DFT results

Compound & Symmetry & observed & Theory & Result \\
\hline
TaRh2Ir & I4/mmm & - & r2SCAN meta-GGA & ρ 16.40 g cm⁻³; cohesive energy per atom 7.02 eV per atom; D(E$_{F}$) 0.778 per eV per atom \\
V$_{2}$O$_{5}$ & Cmm2, #35 & V2O5 (Pmmn): cohesive energy = 5.6292 eV per atom (0 K); V2O5 (orthorhombic, Pmmn): density = 3.35 g/cm³ (theoretical density) & r2SCAN+rVV10 & ρ 3.55 g cm⁻³; energy relative to the most stable decomposition products 38 meV/atom; cohesive energy per atom 5.91 eV per atom \\